Calculations on the band of the symmetric Hf-F stretch of F bonded to two Hf (one mode per cell) on amorphous HfO2 with 6.7 F per nm² (1.2 nm² cell) with DFT-PBEsol (remark: not checked against measurements; one small patch, and a learned potential made the glass) yield an IR intensity per cell from the dynamic dipole normal to the surface of 4.8 km/mol.
Calculations on the band of the Ge-H stretch of GeH bonded to Ge and two Si (one mode per cell) at the reacting site after the step BH3(g) → BH2* + H* (at two bonded surface atoms (bare Ge and bare Ge)) on Si(110) covered with hydrogen except at the reacting site (1.3 nm² cell) with rev-vdW-DF2 (remark: the product may have lower forms) yield a wave number (harmonic) of 1976 1/cm.